Calculated properties

We ran HSE06 on Ca on La's site next to Sr on La's site in rhombohedral LaAlO3 (space group R-3c) (remark: the host may rearrange around Ca_La–Sr_La(+1); a lower state of Ca_La–Sr_La(+1) may be missing; shallow levels aren't counted) and found that its maximum stable charge is 1 e.